Calculated properties

When Heusler Co2TiAl [Fm-3m] is calculated with r²SCAN+rVV10, the volume is 12 Å³/atom.